{"formula": "MgAl₂SnO₆", "sg": "P3̄m1, #164", "xc": "MACE-MPA-0+D3(BJ) (machine-learned potential)", "remark": "without LO-TO splitting", "ω_max(Γ) [cm⁻¹]": 894}
{"formula": "Sr3In2Ge4", "sg": "C2/m", "xc": "PET-OMAD-S (machine-learned potential)", "remark": "without LO-TO splitting", "ω_max(Γ) [cm⁻¹]": 192}
{"formula": "Zr₃MoC₄", "sg": "I4/mmm, #139", "xc": "PET-OMAD-S (machine-learned potential)", "remark": "without LO-TO splitting", "ω_max(Γ) [cm⁻¹]": 645}
{"formula": "NaInO₂", "sg": "R3̄m, #166", "xc": "DFT (PBEsol)", "remark": "without LO-TO splitting", "ω_max(Γ) [cm⁻¹]": 474}
{"formula": "K₃RhO₄", "sg": "I4/mmm, #139", "xc": "MACE-MPA-0 (machine-learned potential)", "remark": "without LO-TO splitting", "ω_max(Γ) [cm⁻¹]": 695}
{"formula": "CoPdNi₅", "sg": "Imm2, #44", "xc": "EAM (force field)", "remark": "without LO-TO splitting", "ω_max(Γ) [cm⁻¹]": 298}
{"formula": "SbGaO₃", "sg": "P4mm, #99", "xc": "rev-vdW-DF2", "remark": "without LO-TO splitting", "ω_max(Γ) [cm⁻¹]": 654}
{"formula": "SrPt₃B", "sg": "P4mm, #99", "xc": "PET-OMat-S (machine-learned potential)", "remark": "without LO-TO splitting", "ω_max(Γ) [cm⁻¹]": 548}
{"formula": "RhAgIr₆", "sg": "P4/mmm, #123", "xc": "HSE06 hybrid DFT", "remark": "without LO-TO splitting", "ω_max(Γ) [cm⁻¹]": 229}
{"formula": "Ca₆SO₂I₆", "sg": "P3̄1m, #162", "xc": "HSE06+D3(BJ)", "remark": "without LO-TO splitting", "ω_max(Γ) [cm⁻¹]": 327}
{"formula": "ZrSiGe₂", "sg": "Pmm2, #25", "xc": "DFT (PBEsol)", "remark": "without LO-TO splitting", "ω_max(Γ) [cm⁻¹]": 366}
{"formula": "TaTiSi", "sg": "P4/nmm", "xc": "MACE-MPA-0 (machine-learned potential)", "remark": "without LO-TO splitting", "ω_max(Γ) [cm⁻¹]": 352}
{"formula": "ZrCo₃Ge₂Si₂", "sg": "Pm, #6", "xc": "MACE-MPA-0 (machine-learned potential)", "remark": "without LO-TO splitting", "ω_max(Γ) [cm⁻¹]": 381}
{"formula": "MnFe4Al3", "sg": "P4/mmm", "xc": "DFT (PBEsol)", "remark": "doubtful; without LO-TO splitting", "ω_max(Γ) [cm⁻¹]": 452}
{"formula": "Ga₅N₂As₂Sb", "sg": "Cm, #8", "xc": "PET-MAD-S 1.6 (machine-learned potential)", "remark": "without LO-TO splitting", "ω_max(Γ) [cm⁻¹]": 555}
{"formula": "CuPt-ordered GaP₀.₅As₀.₅", "sg": "R3m, #160", "case": "at 1 GPa", "xc": "CHGNet 0.3.0 (machine-learned potential)", "remark": "without LO-TO splitting", "ω_max(Γ) [cm⁻¹]": 255}
{"formula": "GeSeTe", "case": "two-dimensional crystal", "xc": "r2SCAN meta-GGA", "remark": "without LO-TO splitting", "ω_max(Γ) [cm⁻¹]": 243}
{"formula": "CuPo", "sg": "F4̄3m, #216", "xc": "PET-MAD-S 1.6 (machine-learned potential)", "remark": "without LO-TO splitting", "ω_max(Γ) [cm⁻¹]": 181}
{"formula": "Y₆GeTe₃Se₂", "sg": "C2/m, #12", "xc": "MACE-MPA-0 (machine-learned potential)", "remark": "without LO-TO splitting", "ω_max(Γ) [cm⁻¹]": 196}
{"formula": "alpha-Mg", "case": "+3% biaxial strain in the (0001) plane, other dimensions held", "xc": "EAM (force field)", "remark": "without LO-TO splitting", "ω_max(Γ) [cm⁻¹]": 301, "expt.": "unstrained Mg (hcp, P63/mmc): highest zone-centre phonon 7.23 THz (290 K, Γ3+ mode, from force-constant fit to measured phonon data)"}
{"formula": "Ca₂LaRuO₆", "sg": "C2/m, #12", "xc": "SevenNet-0 (machine-learned potential)", "remark": "without LO-TO splitting", "ω_max(Γ) [cm⁻¹]": 665}
{"formula": "Zr₂BAs", "sg": "Cmcm, #63", "xc": "HSE06 hybrid DFT", "remark": "without LO-TO splitting", "ω_max(Γ) [cm⁻¹]": 490}
{"formula": "CoNiAl2", "sg": "Fm-3m", "xc": "GAM", "remark": "without LO-TO splitting", "ω_max(Γ) [cm⁻¹]": 349}
{"formula": "TiFeCoIn", "sg": "F4̄3m, #216", "xc": "DFT (PBEsol)", "remark": "without LO-TO splitting", "ω_max(Γ) [cm⁻¹]": 251}